Computed values

Task: estimate the r2SCAN+rVV10 result for Cs2PtSe12 [P213].
Answer: cell volume per atom 33 Å³/atom

Task: estimate the a learned potential, on a structure that the potential relaxed and DFT didn't result for Zr3WAl2 [P-3m1].
Answer: MLIP-relaxed volume (no DFT relaxation) 18.83 Å³/atom, MLIP formation energy (MLIP-relaxed structure, no DFT relaxation) -0.307 eV per atom and ΔE_MLIP vs. competing phases (MLIP-relaxed, not DFT-relaxed) 88 meV per atom

Q: What does Boltzmann equation in r2SCAN give for ZrTiRu4Sn2 [P4/mmm] (temperature: 300) (remark: without scattering by electrons)?
A: The average κL (r2SCAN, 300 K) is 17.7 W/m-K, the lowest directional κL at room temperature (r2SCAN, phonon BTE) is 17.23 W/m-K and the ratio of κL in the most conductive direction to that in the least conductive at room temperature (Boltzmann transport, r²SCAN) is 1.04.

Task: estimate the r2SCAN result for Cu5Te4 [P3m1] (wavelength: 633, thickness: 10).
Answer: minimum plasma energy over polarizations 1.88 eV, ratio of the second-largest to the largest principal plasma energy 1, reflectivity R(λ = 633 nm) 36 %, plasmonic figure of merit −ε′/ε″ at 633 nm 0.00, lightness in CIE L*a*b* colour space 60 and a* (redness/greenness) 7

Task: estimate the r2SCAN+rVV10 result for Hg3Cd5As4Br4 [P2/m].
Answer: cell volume per atom 29 Å³/atom

Task: estimate the r2SCAN result for Nb2ReO3 [P4/mmm].
Answer: bulk modulus K 280 GPa

Task: estimate the r2SCAN result for Ba3LaRuO6 [R-3c].
Answer: modulus of rigidity 44 GPa and E 117 GPa

Task: estimate the r2SCAN result for LiMnAu [P4/nmm].
Answer: formation energy -0.3 eV per atom

Task: estimate the r2SCAN+rVV10 result for the (001) surface of SiO(SeO3) [Pnma].
Answer: ionization potential (IP) 9.3 eV

Task: estimate the r2SCAN result for Ca4C [Pm-3m].
Answer: formation energy 0.2 eV per atom

Q: What does r2SCAN give for Sc9Al3O2 [P-3m1]?
A: The fraction of the positive contribution to thermal expansion canceled by modes with negative Grüneisen parameters at room temperature (r2SCAN) is 0.00 % and the mean linear thermal expansion coefficient at room temperature within the full quasi-harmonic approximation (r2SCAN) is 11.0 10⁻⁶/K.

Q: What does AMSET without the carriers' screening of phonons (r2SCAN's bands fitted to HSE06's, with spin-orbit coupling) give for KGeSb [R-3m]?
A: The polar optical phonon (POP) fraction of intrinsic electron scattering at room temperature is 90 %, the ratio of the maximum n-type power factor along the best axis to the worst-axis power factor at the same carrier concentration (AMSET, 300 K) is 2.8, the (S²σ)_max along the best-performing axis (n-type, T = 300 K, AMSET) is 49.6 μW/(cm K²), the electron conductivity σn at room temperature (10¹⁹ electrons/cm³, AMSET) is 301 S/cm and the μn from AMSET at room temperature and 10¹⁹ electrons/cm³ is 188 cm²/(V s).